First-principles data

AlSnN in R-3m by r2SCAN+rVV10 → ρ_calc 5.02 g/cm3, energy relative to competing phases 337 meV per atom, cohesive energy 4.78 eV atom⁻¹, electronic DOS g(EF) 0.28 per eV per atom
FeAl2Ge in P42/mnm, (112) surface by DFT (r2SCAN) → surface formation energy 1.3 J m-2